crystal  symmetry  method  remark  electron effective mass [mₑ]
Cs2HOCl  P21/m, #11  r2SCAN+D3(BJ)-ATM  -  0.41
AgCuAl2Te4  I-42m  LDA  -  0.10
LiYSeTe  P3m1, #156  r2SCAN  doubtful  0.90
InAlSe3  R3c  HLE17  -  0.07
Mg3BN3  P4/mmm  mBJ  -  0.37
ordered Ba0.5Sr0.5Al0.5Ga1.5O4  P3, #143  r2SCAN  -  0.38
KLi2P  R-3m  TASK  -  0.38
ordered Cd0.5Mg0.5S0.25Te0.25Se0.5  Amm2, #38  PBEsol  -  0.14
ordered In0.5Ga0.5S  Cm, #8  rev-vdW-DF2  -  0.28
ordered GaP0.2As0.6Sb0.2  Imm2, #44  AK13  -  0.09
MgZnCd2Te4  Pm  r2SCAN+D4  -  0.13
InPO4  I-4  r2SCAN  -  0.60
CaC4Se4  I41/amd, #141  r2SCAN+D3(BJ)  doubtful  0.61
CaAl2C2  P-3m1, #164  TASK  -  0.38
LiCd2InSe4  I-42m, #121  AM05  -  0.14
Fr2AuScBr2Cl4  I4/mmm, #139  PBEsol  -  0.52